ZnCd2SeTe2 [P3m1, No. 156] / PET-OMat-S+D3(BJ) (machine-learned potential) / bulk modulus 45 GPa
Ti4Nb4Si5Ge3 [Pm] / PET-OMat-S (machine-learned potential) / volume 16.0 Å³ per atom